Calculated properties

AgFe2SbTe4 (Aem2, no. 39) (+2.4% biaxial strain in the (001) plane) was studied in GGA-PBEsol, where its net magnetic moment μ equals 0.03 μB per atom.

Ti3VCr2N2 (P-3m1) was studied in r²SCAN (remark: doubtful), where its net magnetic moment μ equals 0.61 μB per atom.

Experimentally, FeRh2Ge (L21 type, tetragonally distorted, I4/mmm) has a saturation moment per atom of 0.547 μB (77 K, in 3 kOe field, may be unsaturated). Within r²SCAN, FeRh2Ge (Fm-3m, no. 225) is found to have a net magnetic moment μ of 0.94 μB per atom.

Mn2Ti2CSi2 (I4/mmm) (on the lattice of Mn2Zr2CSi2) was studied in DFT-LDA, where its net magnetic moment μ equals 0.31 μB per atom.

ScCoC (P42/mmc, no. 131) (spins alternating (001) planes) was studied in DFT-LDA (remark: doubtful), where its net magnetic moment μ equals 0.00 μB per atom.

VPd5 (Cmmm, no. 65) (-0.8% biaxial strain in the (100) plane) was studied in r²SCAN, where its net magnetic moment μ equals 0.23 μB per atom.

CmSi2 (I41/amd, no. 141) was studied in HISS, where its net magnetic moment μ equals 2.27 μB per atom.

FeAl (Pm-3m) (+1.6% biaxial strain in the (111) plane) was studied in HSE, where its net magnetic moment μ equals 1.18 μB per atom.

PtNi6Ge (P-6m2, no. 187) (spins ferromagnetic) was studied in DFT-LDA, where its net magnetic moment μ equals 0.14 μB per atom.

Cr3Sn (Pm-3n, no. 223) (on the lattice of Mo3Sn) was studied in r²SCAN, where its net magnetic moment μ equals 2.49 μB per atom.

Within r²SCAN, Mn3Ir4Ga (Pmmm, no. 47) (-0.8% biaxial strain in the (001) plane) is found to have a net magnetic moment μ of 1.31 μB per atom.

Sr2Fe3O5 (Cmmm, no. 65) (spins alternating (001) planes) was studied in HSE, where its net magnetic moment μ equals 0.00 μB per atom.

MgWCo4Ga2 (P4/mmm, no. 123) was studied in MS0, where its net magnetic moment μ equals 0.41 μB per atom.

AuCuFe2O4 (P-6m2, no. 187) (+2.4% biaxial strain in the (0001) plane) was studied in SCAN+rVV10, where its net magnetic moment μ equals 1.24 μB per atom.

Ag2MnSiSSe3 (Cm, no. 8) was studied in DFT-LDA, where its net magnetic moment μ equals 0.62 μB per atom.

UPd2Al3 (P6/mmm) was studied in MS0 (remark: not the ground state), where its net magnetic moment μ equals 0.37 μB per atom.